YLaSr2Se4 [P2/m] by r²SCAN+rVV10 => energy of formation -2.23 eV per atom
Li4TiOsO6 [C2] by r2SCAN meta-GGA => energy of formation -2.24 eV per atom
ZrVFe [Amm2] by r2SCAN meta-GGA => energy of formation -0.10 eV per atom
ICl5 [Pm] by r²SCAN+rVV10 => energy of formation -0.20 eV per atom
C26H22CuN4O10 [P-1] by r²SCAN+rVV10 => energy of formation -0.22 eV per atom
NdH2I [R-3m] by r²SCAN+rVV10 => energy of formation -1.07 eV per atom
SbOCl [C2/m] by r²SCAN+rVV10 => energy of formation -1.29 eV per atom [experimental value: SbOCl (monoclinic, P21/c): formation enthalpy -374 kJ/mol]
Pb2RaP2 [R-3m] by r²SCAN+rVV10 => energy of formation -0.56 eV per atom
C3H7CdNO6 [Pna21] by r²SCAN+rVV10 => energy of formation -0.91 eV per atom
Ga6V5Hf [Cmmm] by r2SCAN meta-GGA => energy of formation -0.31 eV per atom
Na3Sc3PuS8 [R-3m] by r2SCAN meta-GGA => energy of formation -1.95 eV per atom
HfBa2SeS3 [Immm] by r²SCAN+rVV10 => energy of formation -2.16 eV per atom
ZnPd9Y2 [P4/mmm] by r2SCAN meta-GGA => energy of formation -0.68 eV per atom
PbInOsTh2 [P2_1/m] by r2SCAN meta-GGA => energy of formation -0.41 eV per atom
VNiPd2 [I4/mmm] by r2SCAN meta-GGA => energy of formation -0.20 eV per atom
CuMn2Ge2 [Pmma] by r2SCAN meta-GGA => energy of formation -0.08 eV per atom
Ga3Ca2Sr [Cmmm] by r2SCAN meta-GGA => energy of formation -0.43 eV per atom
Sb2Te2O7 [C2/m] by r²SCAN+rVV10 => energy of formation -1.19 eV per atom
OsCs2O2F4 [I4/mmm] by r2SCAN meta-GGA => energy of formation -2.25 eV per atom
ordered Mo3Ge0.75Si0.25 [Pmmm] by r2SCAN meta-GGA => energy of formation -0.20 eV per atom
AgMg3Sc [Pnma] by r2SCAN meta-GGA => energy of formation -0.09 eV per atom
SrCo4Al8 [I4/mmm] by r2SCAN meta-GGA => energy of formation -0.33 eV per atom
ZnPdRhHf [I-4m2] by r2SCAN meta-GGA => energy of formation -0.79 eV per atom
Fe(SO4)2 [P1] by r²SCAN+U => energy of formation -1.36 eV per atom